Computed values

## Ni6YGe6 (space group P-31m, trigonal), neutral Ni monovacancy, 39-site supercell, all Δμ = 0 relative to the elemental phases
r²SCAN results
formation energy: 0.91 eV